SrMg2In6 in Immm, (100) surface, 6.7 Å film / WC (remark: doubtful: the cells may differ in a second way, such as a distortion that only some of them made, so their differences needn't come from the stated change) / density of states within about 0.2 eV of the Fermi level: 0.538 states/eV per atom